| Compound | Space group | Case | Functional | Remark | Result |
|---|---|---|---|---|---|
| barium magnesium oxide BaMgO2 | Cmcm, no. 63 | La dopant on a Ba site (La_Ba) | r²SCAN with HSE06 band edges | further charges may be stable | number of unpaired spins in charge state +1 0.00; number of unpaired spins in charge state 0 1 |
| Cu2CdSiSe2S2 | C2, no. 5 | P dopant on a Si site (P_Si) | r²SCAN with HSE06 band edges | - | number of unpaired spins in charge state +1 0.00; number of unpaired spins in charge state 0 1; number of unpaired spins in charge state -1 0.00 |